DFT results

crystal & case & functional & remark & vertical level above valence band of Al0.25Ga0.75N (charge 0 to -1) [eV] & relaxation energy after the vertical transition (charge 0 to -1) [eV] & mass-weighted displacement ΔQ between the charge states (0/-1) [amu^½ Å] \\
\hline
substitutional Al on the Si site near the interface of SiO2 on the polar faces of Al0.25Ga0.75N & interface 2 between Al0.25Ga0.75N (N face, (000-1)) and amorphous SiO2, 3.8 Å into the SiO2, 4 O nearest neighbours & HSE & one site in one model; this method missed its lab check; includes rebonding & 1.98 & 1.55 & 6.4 \\